{"compound": "MnCrW", "space_group": "Imma, orthorhombic", "method": "DFT-r2SCAN", "magnitude of m_s(Mn) with SOC [μ_B]": 2.01}
{"compound": "PuCa₂Cs₃Cl₉", "space_group": "P3̄m1, trigonal", "method": "r²SCAN+rVV10", "magnitude of m_s(Pu) with SOC [μ_B]": 5.22}